Simulation summary

tetragonal ZrSc4 (space group I4/m) / DFT-r2SCAN / nearest-neighbour Sc–Sc distance 3.21 Å / shortest Sc–Zr bond length 3.23 Å
rhombohedral VAgI3 (space group R-3) / r2SCAN+U+rVV10 / shortest Ag–I bond length 2.74 Å / shortest V–I bond length 2.87 Å
tetragonal Pd3NiBa2Sb4 (space group P-4m2) / DFT-r2SCAN / shortest Ni–Sb bond length 2.68 Å / shortest Pd–Sb bond length 2.68 Å / shortest Ba–Ni bond length 3.52 Å
cubic InPt4La (space group F-43m) / DFT-r2SCAN / nearest-neighbour Pt–Pt distance 2.70 Å / shortest La–Pt bond length 3.19 Å / shortest Pt–In bond length 3.19 Å
tetragonal Co2BaN2 (space group I4/mcm) / DFT-r2SCAN / shortest Co–N bond length 1.74 Å / shortest Ba–N bond length 3.19 Å
monoclinic C12H16Br2N4NiO4 (space group P2_1/c) / r2SCAN+rVV10 / shortest H–Br bond length 2.30 Å
monoclinic PuMnTl2Cl8 (space group P2/m) / r2SCAN+U+rVV10 / shortest Mn–Cl bond length 2.39 Å / shortest Pu–Cl bond length 2.58 Å / shortest Tl–Cl bond length 3.07 Å
orthorhombic Sr3O6P (space group Cmc2_1) / DFT-r2SCAN / shortest P–O bond length 1.55 Å / shortest Sr–O bond length 2.36 Å
Co6(P3O10)(P2O7)2 (space group P21/m) / r2SCAN+U / shortest P–O bond length 1.49 Å / shortest Co–O bond length 1.97 Å
monoclinic Au2NiLa6N (space group P2_1/c) / DFT-r2SCAN / shortest La–N bond length 2.58 Å / shortest La–Ni bond length 2.81 Å / shortest La–Au bond length 3.10 Å
Li3BiO3 (space group P-1) / DFT-r2SCAN / shortest Li–O bond length 1.87 Å / shortest Bi–O bond length 2.04 Å
monoclinic LaCa2BaTe4 (space group P2/m) / r2SCAN+rVV10 / shortest Ca–Te bond length 3.14 Å / shortest La–Te bond length 3.29 Å / shortest Ba–Te bond length 3.38 Å
Rb2FeIF6 (space group I4/mmm) / r2SCAN+U / shortest Fe–F bond length 1.89 Å / shortest I–F bond length 2.11 Å / shortest Rb–F bond length 3.31 Å
orthorhombic Zn5Ag4Sr2 (space group Fmmm) / DFT-r2SCAN / shortest Ag–Zn bond length 2.65 Å / shortest Sr–Ag bond length 3.20 Å
monoclinic Zn2CoY8 (space group C2/m) / DFT-r2SCAN / shortest Y–Zn bond length 2.84 Å / shortest Y–Co bond length 2.91 Å
monoclinic RuN4H14S2O6 (space group P2_1/c) / r2SCAN+rVV10 / shortest O–H bond length 1.00 Å / shortest N–H bond length 1.02 Å / shortest O–S bond length 1.48 Å / shortest Ru–N bond length 2.14 Å
rhombohedral RbSH (space group R3m) / r2SCAN+rVV10 / shortest H–S bond length 1.35 Å / shortest Rb–S bond length 3.41 Å
Li-natrolite (Li2Al2Si3O10·2H2O) / DFT-r2SCAN / shortest H–O bond length 0.97 Å / shortest Si–O bond length 1.61 Å / shortest Al–O bond length 1.74 Å / shortest Li–O bond length 2.08 Å
tetragonal CoMgSc (space group I4mm) / DFT-r2SCAN / shortest Sc–Co bond length 2.64 Å / shortest Mg–Co bond length 2.73 Å
monoclinic PbCaSiO5 (space group C2/c) / DFT-r2SCAN / shortest Si–O bond length 1.64 Å / shortest Pb–O bond length 2.04 Å / shortest Ca–O bond length 2.24 Å
hexagonal Ga5Zn3Ba4 (space group P-6m2) / DFT-r2SCAN / nearest-neighbour Ga–Ga distance 2.54 Å / shortest Zn–Ga bond length 2.54 Å / shortest Ba–Ga bond length 3.60 Å / shortest Ba–Zn bond length 3.60 Å
Sr8Mg2Ga (space group C2/m) / DFT-r2SCAN / shortest Sr–Ga bond length 3.32 Å / shortest Sr–Mg bond length 3.54 Å
orthorhombic ScCuCaS3 (space group Pnma) / DFT-r2SCAN / shortest Cu–S bond length 2.25 Å / shortest Sc–S bond length 2.52 Å / shortest Ca–S bond length 2.84 Å
Li2Te2O5 (space group Pccn) / DFT-r2SCAN / shortest Te–O bond length 1.85 Å / shortest Li–O bond length 1.94 Å